Computed values

r²SCAN run on ZnCd2Rb3F9 (P-3m1, trigonal) finished: d_NN(Zn–F) = 2.04 Å, d_NN(Cd–F) = 2.21 Å, d_NN(Rb–F) = 3.04 Å
r2SCAN shifted to the HSE06 gap run on CuNdOSe (P4/nmm, tetragonal) finished: long-wavelength refractive index = 2.58, ion-clamped dielectric constant = 6.66, refractive index at a wavelength of 589 nm = 2.76, birefringence in the long-wavelength limit = 0.109, optical anisotropy Δn (589 nm) = 0.158, photon energy at which the direct absorption coefficient reaches 1 μm⁻¹ = 2.60 eV
r²SCAN run on NpRbCsO4 (I4mm, tetragonal) finished: electron density-of-states effective mass = 7.1 m_0, effective density of states in the conduction band at room temperature = 4.8e+20 cm⁻³, spacing of the two lowest conduction bands in the spin channel of the CBM = 0.00 eV, m_dh* = 41 m_0, effective density of states in the valence band at room temperature = 6.7e+21 cm⁻³, energy offset ΔE to the next same-spin valence band = 0.35 eV
r²SCAN run on Ni9CuSi2 (P4/mmm) finished: site-resolved magnetic moment (Cu) = 0.04 μ_B
r2SCAN+rVV10 run on ordered BaTe0.75S0.25 (Pmmm, orthorhombic) finished: d_NN(Ba–S) = 3.29 Å, d_NN(Ba–Te) = 3.41 Å
r²SCAN run on ScZrZn6 (Amm2) finished: L* value = 78, redness (a*) = 1, yellowness (b*) = 4, CIELAB chroma C* = 4
r²SCAN run on Sc5IrAu4 (P4/mmm) finished: ε′(633 nm) = -3.6, imaginary dielectric function ε_2(633 nm) = 6.0
r2SCAN+U run on Cs2VF4 (I4/mmm) finished: ΔH_f = -3.0 eV per atom
r²SCAN run on Ca6AuIn5 (Cmmm) finished: shear elastic modulus = 20.1 GPa, modulus of elasticity = 51.7 GPa, Poisson's coefficient ν = 0.29, density ρ = 5.10 g/cm^3, bulk modulus of elasticity = 40.1 GPa, universal elastic anisotropy index = 3.1
r²SCAN run on LaY2Ni4In2 (C2/m) finished: nearest-neighbour spacing d(Ni–Ni) = 2.39 Å, d_NN(Ni–In) = 2.60 Å, d_NN(La–Ni) = 2.76 Å, d_NN(Y–Ni) = 2.87 Å
r²SCAN run on Al2PtSc (Cmcm, orthorhombic) finished: average QTAIM charge of Sc = 1.59 e, average QTAIM charge of Pt = -4.05 e, average QTAIM charge of Al = 1.23 e
HSE run on Cu6NdO8Cl (Fm-3m, cubic) (remark: 4f levels left out) finished: calculated bandgap energy = 0.0 eV
r²SCAN run on NiPd12Zn3 (P4/mmm) finished: d_NN(Ni–Pd) = 2.70 Å, nearest-neighbour spacing d(Pd–Pd) = 2.70 Å, d_NN(Pd–Zn) = 2.72 Å
r²SCAN run on PbLi2K3F9 (P-3m1, trigonal) finished: ΔH_f = -2.8 eV per atom
r2SCAN+rVV10 run on Ba(O2)5 (P4/mcc) finished: average QTAIM charge of Ba = 1.72 e, average QTAIM charge of O = -0.17 e
r²SCAN run on InPt4Pd4 (I4/mmm, tetragonal) finished: D(E_F) with spin-orbit interaction = 0.94 per eV per atom